1. Cd2P2O7 (C2/m), at 3 GPa: r2SCAN mean electron effective mass 0.43 electron masses
2. aluminum arsenide, 2D form: rSCAN electron affinity 3.49 eV